{"compound": "amorphous phase of In-Ga-Zn-O with 3:1:1 cation stoichiometry", "system": "nearest metal to an H on metal at an O vacancy holding one H (charge +1)", "method": "HSE06 ΔSCF on r2SCAN geometries", "remark": "not checked against measurements; a learned potential made the glass; without the cell's charged background, about 0.2 eV higher per unit of positive charge", "site-averaged Ga 2p CLS (4 Ga sites, site BE minus mean Ga BE in the defect-free film) [eV]": 0.18, "minimum Ga 2p core-level shift (CLS) across 4 Ga sites, referenced to the mean Ga binding energy in the defect-free film [eV]": -0.07, "XPS binding-energy shift of Ga 2p from the gallium average in the defect-free film (highest value among 4 sites where the probed atom is Ga) [eV]": 0.52}